Co$_{4}$SnZr (F-43m, no. 216) (double counting: fixed, kelvin: 600) was studied in r²SCAN+DMFT at 600 K with a fixed double counting, where its magnetic-ion share of the DMFT DOS at the gap edge where that share is smaller (0 if gapless or if a wide band sets the gap) equals 0.00 %. Co$_{2}$MnSb$_{2}$Ta (I-42d, no. 122) (double counting: fixed, kelvin: 600) was studied in r²SCAN+DMFT at 600 K with a fixed double counting, where its magnetic-ion share of the DMFT DOS at the gap edge where that share is smaller (0 if gapless or if a wide band sets the gap) equals 0.00 %. Within r²SCAN+DMFT at 600 K with a fixed double counting, Fe$_{2}$Ge$_{2}$Mn$_{3}$Si (Cmcm, no. 63) (double counting: fixed, kelvin: 600) is found to have a magnetic-ion share of the DMFT DOS at the gap edge where that share is smaller (0 if gapless or if a wide band sets the gap) of 0.00 %. Within r²SCAN+DMFT at 600 K with a fixed double counting, Heusler AlCo$_{2}$Nb (Fm-3m, no. 225) (double counting: fixed, kelvin: 600) is found to have a magnetic-ion share of the DMFT DOS at the gap edge where that share is smaller (0 if gapless or if a wide band sets the gap) of 0.00 %. Within r²SCAN+DMFT at 600 K with a fixed double counting, Co$_{2}$FeTi (P4/mmm, no. 123) (double counting: fixed, kelvin: 600) is found to have a magnetic-ion share of the DMFT DOS at the gap edge where that share is smaller (0 if gapless or if a wide band sets the gap) of 0.00 %.